Calculations on tetragonal CoNiSi2V2 in P-4m2, No. 115 ((001)-plane biaxial strain: -1%) with mBEEF (remark: doubtful) yield a net magnetic moment μ of 0.16 μB/atom. With DFT (r2SCAN), we obtain for hexagonal LiSiYb in P-6m2, No. 187 a density of states within about 0.2 eV of the Fermi energy of 0.488 states/eV per atom. Calculations on tetragonal molybdenum dioxide with PBEsol+DMFT (remark: doubtful: the cells may differ in a second way, such as a distortion that only some of them made, so their differences needn't come from the stated change) yield a largest local d moment surviving at long times in the paramagnet of 1.637 μB and a highest instantaneous on-site magnetic moment of the d electrons of 2.125 μB. With hybrid DFT (HSE06), we obtain for Pt3Ni3Cd2 in Pmmm (no spin) a density of states within about 0.2 eV of the Fermi energy of 0.691 states/eV per atom.